DFT results

formula, system, theory, remark, surface-normal component of the infrared intensity per cell [km/mol]
bare Mo(110) surface, "band of the antisymmetric C-H stretch of CH3 bonded to three Mo (the lower in wavenumber of 2 such; one mode per cell) at the reacting site after the step AlMe3 → AlMe2* + Me*, 1.1 nm² supercell", PBEsol, not checked against measurements; the product may have lower forms, 0.0